First-principles data

La6AgGa [I4/mmm], (100) surface, 10.6 Å film / HSEsol / DOS within ~0.2 eV of E_F 0.849 states/eV per atom
Y2AuSi2(100) slab [P4/mbm, No. 127], thickness t = 13.6 Å / DFT-r2SCAN / electron work function 3.00 eV
Fe2Zn2OTe3 [P2221, No. 17], neutral vacant Fe site (Vac_Fe), relative to the pure elements, supercell of 32 atoms / DFT-r2SCAN (remark: doubtful: it relaxed to a cell whose proportions differ from the given one's by over 8%) / ΔE_f -0.04 eV
NaCaCoH6(110) slab [F-43m, No. 216], thickness t = 9.8 Å / DFT-r2SCAN / electron affinity χ 2.66 eV